Calculated properties

Formula	System	Functional	Remark	Result
amorphous InGaZnO4 (cooled at 270 K/ps)	metal atom (of those within 4 Å) whose 1s level changes most at an O vacancy (charge +2)	r2SCAN ΔSCF	not checked against measurements; a learned potential made the glass; some sites aren't minima in HSE06; some sites include a lasting rearrangement of the glass	scatter (1σ) of the core-level In 3d binding-energy shift (over 14 sites where that is In) 0.26 eV
a-InZnO (In:Zn = 5:1)	metal atom (of those within 4 Å) whose 1s level changes most at interstitial H (charge +1)	r2SCAN ΔSCF	not checked against measurements; a learned potential made the glass; some sites include a lasting rearrangement of the glass	scatter (1σ) of the core-level In 3d binding-energy shift (over 21 sites where that is In) 0.24 eV; scatter (1σ) of the core-level Zn 2p binding-energy shift (over 7 sites where that is Zn) 0.37 eV
amorphous In-Zn oxide (In:Zn = 1:2)	metal atom (of those within 4 Å) whose 1s level changes most at an O vacancy (charge +2)	HSE06 ΔSCF on r2SCAN geometries	not checked against measurements; a learned potential made the glass; some sites aren't minima in HSE06; some sites include a lasting rearrangement of the glass	scatter (1σ) of the core-level In 3d binding-energy shift (over 9 sites where that is In) 0.21 eV
amorphous In-Ga-Zn oxide (In:Ga:Zn = 4:1:1)	metal atom (of those within 4 Å) whose 1s level changes most at an O vacancy (charge +2)	LAK ΔSCF on r2SCAN geometries	not checked against measurements; a learned potential made the glass; most sites include a lasting rearrangement of the glass	scatter (1σ) of the core-level In 3d binding-energy shift (over 22 sites where that is In) 0.36 eV
In-Ga-Zn oxide (amorphous, 1:1:4 metal atomic ratio)	metal atom (of those within 4 Å) whose 1s level changes most at interstitial H (charge +1)	LAK ΔSCF on r2SCAN geometries	not checked against measurements; a learned potential made the glass; most sites include a lasting rearrangement of the glass	scatter (1σ) of the core-level In 3d binding-energy shift (over 5 sites where that is In) 0.31 eV